Simulation summary

RbMg₄Sb₃ (R-3m), neutral Mg monovacancy (V_Mg) (4-fold site), 32 atoms per supercell, pure elements as reference | LDA (remark: doubtful: it includes the strain energy of another functional's geometry) | energy of formation 1.9 eV
TaRuFeAl (F-43m) | PBEsol | Poisson's ratio (Voigt–Reuss–Hill average) 0.264 | polycrystalline longitudinal sound velocity 6.208 km s⁻¹ | aggregate shear-wave velocity V_S 3.514 km s⁻¹ | elastic Debye temperature θ_D 488.5 K